compound & space group & functional & remark & E$_{mix}$ (ref. CaF$_{2}$ and MgF$_{2}$, both Fm-3m) [meV atom⁻¹] \\
\hline
tetragonal MgCaF$_{4}$ & P4/mmm, #123 & vdW-DF-cx & doubtful: the cell and its end members may not have kept one structure & 36.06 \\
CaMg3F8 & Pm-3m & PET-MAD-S 1.6 (machine-learned potential) & doubtful: the cell and its end members may not have kept one structure & 38.08 \\
cubic MgCa$_{3}$F$_{8}$ & Pm-3m, #221 & WC & doubtful: it includes the strain energy of another functional's geometry & 26.83 \\